Simulation summary

crystal & symmetry & case & theory & remark & result & measured \\
\hline
monoclinic MoAl4 & Cm, monoclinic & bismuth-for-aluminum substitution (site 1 of 7), 8.33% Bi doping & rev-vdW-DF2 & - & mean density of states in a window of roughly ±0.4 eV centred on EF 0.327 states/eV per atom & - \\
Al5AsSb4 & I-4 & neutral H interstitial, 40-atom cell, from the pure elements & HSE06 & doubtful: it includes the strain energy of another functional's geometry & ΔEf 1.80 eV & - \\
monoclinic Sn2PtS6 & C2/m, monoclinic & two-dimensional structure, 2L & r2SCAN+D3(BJ) & - & ⟨dNN⟩ 2.464 Å; thickness excluding van der Waals radii 8.775 Å; mean interlayer d-spacing 5.785 Å & - \\
cubic V & Pm-3n, cubic & (0 0 1) surface, thickness t = 4.1 Å & PBEsol+DMFT & - & theoretical band-gap energy 0.00 eV & bulk V (Im-3m): band gap 0 eV (a metal, no gap) \\